DFT results

Q: What does r2SCAN shifted to the HSE06 gap + SOC give for triclinic C12H12BiBr3N2 (No. 2)?
A: The refractive index at 589 nm (at 34° from c) is 1.90, the refractive index at 589 nm (at 37° from b) is 1.97 and the refractive index at 589 nm (at 51° from a) is 2.12.

Task: estimate the r2SCAN shifted to the HSE06 gap result for rhombohedral Pt2In14Ga3O8F15 (No. 148).
Answer: refractive index at 589 nm (across c) 2.34 and refractive index at 589 nm (along c) 2.31

Q: What does r2SCAN+rVV10 shifted to the HSE06 gap give for triclinic C12H20OS4 (No. 2)?
A: The refractive index at 589 nm (at 32° from a) is 1.70, the refractive index at 589 nm (at 39° from b) is 1.81 and the refractive index at 589 nm (at 29° from c) is 1.91.

Task: estimate the r2SCAN+rVV10 shifted to the HSE06 gap result for tetragonal NaBaIF2 (No. 99).
Answer: refractive index at 589 nm (across c) 1.69 and refractive index at 589 nm (along c) 1.65

Q: What does r2SCAN shifted to the HSE06 gap give for tetragonal Ce4NpO10 (No. 139)?
A: The refractive index at 589 nm (across c) is 2.65 and the refractive index at 589 nm (along c) is 2.87.

Q: What does r2SCAN shifted to the HSE06 gap give for SrSe2O5 (P-1)?
A: The refractive index at 589 nm (at 41° from c) is 1.83, the refractive index at 589 nm (at 50° from b) is 1.85 and the refractive index at 589 nm (at 27° from a) is 1.92.

Task: estimate the r2SCAN+rVV10 shifted to the HSE06 gap result for tetragonal KAlSnS4 (No. 82).
Answer: refractive index at 589 nm (across c) 2.23 and refractive index at 589 nm (along c) 2.12

Task: estimate the r2SCAN+rVV10 shifted to the HSE06 gap result for triclinic MgGaAlTe3Se (No. 1).
Answer: refractive index at 589 nm (at 22° from b) 2.81, refractive index at 589 nm (nearly perpendicular to the bc plane) 2.84 and refractive index at 589 nm (at 47° from c) 2.91

Q: What does r2SCAN shifted to the HSE06 gap give for tetragonal FrRb2Au3 (No. 123)?
A: The refractive index at 589 nm (across c) is 3.06 and the refractive index at 589 nm (along c) is 3.27.

Q: What does r2SCAN+rVV10 shifted to the HSE06 gap give for monoclinic CsHBrF (No. 6)?
A: The refractive index at 589 nm (at 38° from c) is 1.62, the refractive index at 589 nm (along b) is 1.62 and the refractive index at 589 nm (at 21° from a) is 1.69.

Task: estimate the r2SCAN+rVV10 shifted to the HSE06 gap result for monoclinic C10H10Cl2CuN2 (No. 14).
Answer: refractive index at 589 nm (at 5° from a) 1.63, refractive index at 589 nm (at 18° from b) 1.87 and refractive index at 589 nm (at 23° from c) 1.87

Task: estimate the r2SCAN shifted to the HSE06 gap result for tetragonal PtCrGeO6 (No. 102).
Answer: refractive index at 589 nm (across c) 1.12 and refractive index at 589 nm (along c) 2.26

Task: estimate the r2SCAN+U shifted to the HSE06 gap result for monoclinic LiSrCoF6 (No. 14).
Answer: refractive index at 589 nm (at 40° from c) 1.50, refractive index at 589 nm (at 43° from a) 1.53 and refractive index at 589 nm (along b) 1.53

Q: What does r2SCAN+rVV10 shifted to the HSE06 gap give for Sn2O3 (C2/m)?
A: The refractive index at 589 nm (at 7° from c) is 2.11, the refractive index at 589 nm (nearly perpendicular to the bc plane) is 2.54 and the refractive index at 589 nm (along b) is 2.93.

Task: estimate the r2SCAN+rVV10 shifted to the HSE06 gap result for monoclinic CsNaYCl5 (No. 15).
Answer: refractive index at 589 nm (at 13° from c) 1.63, refractive index at 589 nm (at 29° from a) 1.65 and refractive index at 589 nm (along b) 1.65

Task: estimate the r2SCAN+rVV10 shifted to the HSE06 gap result for monoclinic C3H4Cl2N4O4 (No. 9).
Answer: refractive index at 589 nm (along c) 1.73, refractive index at 589 nm (along b) 1.79 and refractive index at 589 nm (perpendicular to the bc plane) 1.87

Task: estimate the r2SCAN+rVV10 shifted to the HSE06 gap result for orthorhombic K4Sn3Se8 (No. 68).
Answer: refractive index at 589 nm (along a) 2.50, refractive index at 589 nm (along b) 2.75 and refractive index at 589 nm (along c) 2.50

Task: estimate the r2SCAN+U shifted to the HSE06 gap result for CrBO3 (R-3c).
Answer: refractive index at 589 nm (across c) 2.04 and refractive index at 589 nm (along c) 1.96

Q: What does r2SCAN+rVV10 shifted to the HSE06 gap give for Rb2AgHg2Cl8 (C2/m)?
A: The refractive index at 589 nm (along b) is 0.99, the refractive index at 589 nm (at 20° from c) is 1.80 and the refractive index at 589 nm (at 37° from a) is 2.19.

Q: What does r2SCAN shifted to the HSE06 gap give for monoclinic Na3Y2PuO6 (No. 12)?
A: The refractive index at 589 nm (nearly perpendicular to the ab plane) is 1.79, the refractive index at 589 nm (at 31° from b) is 1.95 and the refractive index at 589 nm (at 31° from a) is 1.96.

Q: What does r2SCAN+rVV10 shifted to the HSE06 gap give for tetragonal BaAu2Se2 (No. 141)?
A: The refractive index at 589 nm (across c) is 2.67 and the refractive index at 589 nm (along c) is 2.88.

Q: What does r2SCAN shifted to the HSE06 gap give for tetragonal CoGa2Se4 (No. 82)?
A: The refractive index at 589 nm (across c) is 2.77 and the refractive index at 589 nm (along c) is 2.72.

Task: estimate the r2SCAN+U+rVV10 shifted to the HSE06 gap result for trigonal CsYVCl6 (No. 149).
Answer: refractive index at 589 nm (across c) 1.68 and refractive index at 589 nm (along c) 1.66

Q: What does r2SCAN shifted to the HSE06 gap give for tetragonal CdAu2O4 (No. 88)?
A: The refractive index at 589 nm (across c) is 2.57 and the refractive index at 589 nm (along c) is 2.78.

Q: What does r2SCAN+rVV10 shifted to the HSE06 gap give for tetragonal Sr8P5F (No. 82)?
A: The refractive index at 589 nm (across c) is 2.98 and the refractive index at 589 nm (along c) is 3.29.

Q: What does r2SCAN+rVV10 shifted to the HSE06 gap give for C16H12Cl3NO3 (P-1)?
A: The refractive index at 589 nm (at 47° from c) is 1.64, the refractive index at 589 nm (at 58° from b) is 1.83 and the refractive index at 589 nm (at 33° from a) is 1.94.

Task: estimate the r2SCAN+rVV10 shifted to the HSE06 gap result for orthorhombic FrCuPuSe3 (No. 63).
Answer: refractive index at 589 nm (along a) 2.48, refractive index at 589 nm (along b) 2.53 and refractive index at 589 nm (along c) 1.48

As measured, PrP5O14 (P21/c) has a refractive index of 1.65 (monoclinic I).
Q: What does r2SCAN shifted to the HSE06 gap give for PrP5O14 (P21/c)?
A: The refractive index at 589 nm (at 35° from c) is 1.61, the refractive index at 589 nm (at 34° from a) is 1.61 and the refractive index at 589 nm (along b) is 1.63.

Task: estimate the r2SCAN+rVV10 shifted to the HSE06 gap result for KAgPS3 (C2/m).
Answer: refractive index at 589 nm (at 29° from a) 2.33, refractive index at 589 nm (at 56° from c) 2.38 and refractive index at 589 nm (along b) 2.44

Q: What does r2SCAN+rVV10 shifted to the HSE06 gap give for rhombohedral Tl2AgI3 (No. 148)?
A: The refractive index at 589 nm (across c) is 2.65 and the refractive index at 589 nm (along c) is 2.68.

Task: estimate the r2SCAN+rVV10 shifted to the HSE06 gap result for monoclinic C17H10N4O5 (No. 15).
Answer: refractive index at 589 nm (at 22° from a) 1.70, refractive index at 589 nm (at 42° from c) 2.26 and refractive index at 589 nm (along b) 2.27

Task: estimate the r2SCAN shifted to the HSE06 gap result for rhombohedral RbBa2IO6 (No. 148).
Answer: refractive index at 589 nm (across c) 1.83 and refractive index at 589 nm (along c) 1.82